Compound & Case & Functional & Remark & Result \\
\hline
monoclinic HfO2 & Sr_Hf–W_Hf complex, charge +1, spin 1/2, about C1 symmetry, nucleus: Hf with 7 O at 1.97 to 2.56 Å, 2.08 Å from the atom with the most spin & r²SCAN on HSE06 geometries & this charge is never the stable one & net spin on the atom (in its Voronoi cell) -0.013 electrons \\
alpha-cristobalite SiO2 (101) surface carrying 4.9 × 10¹⁴ single silanols/cm² & band of the torsion of OH bonded to Si (one mode per cell) at the reacting site before the step O-HfI3* + H → O-HfI2* + HI (earlier: HfI4 binds at O-H and loses I as HI), cell area 1.6 nm² & rev-vdW-DF2 & not checked against measurements & infrared intensity (per cell, field normal to the surface) 0.0 km/mol \\